First-principles data

[r2SCAN meta-GGA] ScAgIn2 (Pm-3m, cubic): average volume per atom = 21.3 Å3/atom
[PET-OMat-S (machine-learned potential)] In3Ga2BSb6 (P3m1, trigonal), (11-20) plane strained biaxially by +1%: average volume per atom = 31.6 Å3/atom